Computed values

optB86b-vdW run on MoPdTi2 [Fm-3m], neutral palladium antisite on the titanium site (Pd(Ti)), 32-atom cell finished: DOS within ~0.4 eV of E_F = 0.725 states/eV per atom
SOGGA run on Bi2CaO4(010) slab [Fdd2], 6.0 Å film finished: IP = 5.26 eV
WC run on F3KLi2 [I4/mmm], neutral vacancy on the lithium sublattice (V(Li)), 54-atom cell, from the pure elements (remark: doubtful: it includes the strain energy of another functional's geometry) finished: formation enthalpy = 6.44 eV
GGA-PBEsol run on TlBr [P63/mmc], (11-20) surface, 11.2 Å film finished: electron affinity (EA) = 3.14 eV
HSE06+D3(BJ) run on Ni3GeTe2 [P63/mmc], sheet, 1 layer finished: calculated band gap E_g = 0.00 eV
r²SCAN run on Mn3Co [P4/mmm] (remark: doubtful) finished: DOS within ~0.4 eV of E_F = 0.432 states/eV per atom, spin polarization around the Fermi energy = 13.74 %, maximum site-projected spin moment = 3.733 μB
optB88-vdW run on Ge4HfLa2Pt3 [C222], antimony incorporated on the germanium sublattice (Sb(Ge)) (site 1 of 3), 1 in 12 finished: DOS within ~0.4 eV of E_F = 0.388 states/eV per atom
GGA-PBEsol run on Ga7P2As2Sb3 [Cm], neutral Ga-on-Sb antisite (site 2 of 3), 28-atom cell (remark: doubtful: it relaxed to a cell whose proportions differ from the given one's by over 8%) finished: calculated highest occupied to lowest unoccupied eigenvalue gap = 0.000 eV
optPBE-vdW run on AlAu2, (001)-oriented slab, about 11 Å thick, with Ag for the outermost Au finished: DOS within ~0.2 eV of E_F = 0.306 states/eV per atom
r²SCAN run on Sc5BiSb3Te [Cm] finished: mean atomic volume = 25.9 A^3/atom
LDA run on OScTi(110) slab [P4/nmm], 8.9 Å film (remark: doubtful: it includes the strain energy of another functional's geometry) finished: surface formation energy = 1.79 J/m²
WC run on Sr2ZnGa4Al3 [P-4m2], neutral Al vacancy (5-fold site), 30-atom cell, from the pure elements (remark: doubtful: it includes the strain energy of another functional's geometry) finished: formation enthalpy = 0.88 eV
HSE run on Au4Br8Li3Na [R-3m] (remark: doubtful: it includes the strain energy of another functional's geometry) finished: formation energy = -0.95 eV per atom
r2SCAN+rVV10 run on InGaZnO4 [R3m], Co substituting for Ga, 1 in 4 finished: energy of substitution = 2.72 eV
HSE run on WTe2 [P-6m2], sheet, 3 layers finished: calculated minimum direct band gap = 1.389 eV, hole effective mass (harmonic mean over directions) = 0.362 m_e
GGA-PBEsol run on AlFeMnW(110) slab [F-43m], 10.3 Å film finished: magnetic moment per atom = 0.32 μB per atom
MACE-MPA-0 (machine-learned potential) run on AlNiSc [P-62m] finished: elastic stiffness c44 = 74.62 GPa, Hill-averaged Poisson ratio = 0.333, aggregate compressional wave velocity V_P = 5.764 km/s, shear sound speed (polycrystalline) = 2.885 km/s, Debye temperature Θ_D from the average sound velocity = 382.1 K
r²SCAN run on AlNTi(100) slab [I-4m2], 6.2 Å film finished: DOS within ~0.2 eV of E_F = 0.434 states/eV per atom
LDA run on ScAg2Zn [P4mm], (110) surface, 4.7 Å film (remark: doubtful: it includes the strain energy of another functional's geometry) finished: surface formation energy = 1.42 J/m²
MS0 run on CdTe3Zn2 [P3m1] finished: calculated maximum gap around the Fermi energy = 1.016 eV, calculated highest occupied to lowest unoccupied eigenvalue gap = 1.016 eV
SOGGA run on Au2Ca2GaMg3(010) slab [Cm], 10.9 Å film (remark: doubtful) finished: DOS within ~0.2 eV of E_F = 0.569 states/eV per atom
HSE run on Y3Pd [Pnma], (100) surface, 3.5 Å film finished: work function = 2.51 eV
GGA-PBEsol run on Cu2ScSi2 [I4/mmm] finished: DOS within ~0.4 eV of E_F = 0.249 states/eV per atom
OFR2 run on TlInCuCl2Br2 [Cmcm] (remark: doubtful: it includes the strain energy of another functional's geometry) finished: formation energy = -0.81 eV per atom
vdW-DF-cx run on CSi7(100) slab [C2/m], 11.2 Å film finished: DOS within ~0.2 eV of E_F = 0.343 states/eV per atom
r2SCAN+rVV10 run on Al2CuNiPt2Ti2 [P-4m2], gallium incorporated on the nickel sublattice (Ga(Ni)), 1 in 4 finished: energy of substitution = 0.59 eV
GGA-PBEsol run on IrSn4 [C2/m], neutral vacancy on the iridium sublattice (V(Ir)), 30-atom cell finished: DOS within ~0.4 eV of E_F = 0.422 states/eV per atom
r²SCAN run on NiPt [C2/m], zinc incorporated on the nickel sublattice (Zn(Ni)) (next to 4 Ni and 8 Pt), 1 in 16 finished: energy of substitution = -0.82 eV
GGA-PBEsol run on Si11Sn [P31m], neutral copper interstitial (Cu(i)), 36-atom cell finished: calculated highest occupied to lowest unoccupied eigenvalue gap = 0.000 eV
HSE run on Cd3S5Se3Zn5 [Cm], arsenic incorporated on the selenium sublattice (As(Se)) (next to 2 Cd and 2 Zn), 1 in 6 finished: calculated maximum gap around the Fermi energy = 1.372 eV, calculated highest occupied to lowest unoccupied eigenvalue gap = 0.000 eV
HSE run on MnPt2Sn4 [R-3m] finished: calculated band gap E_g = 0.00 eV
optPBE-vdW run on ordered Zr0.25Ti0.75V2 [P3m1], magnesium incorporated on the titanium sublattice (Mg(Ti)) (next to 1 Ti, 12 V and 3 Zr), 1 in 9 finished: DOS within ~0.4 eV of E_F = 1.561 states/eV per atom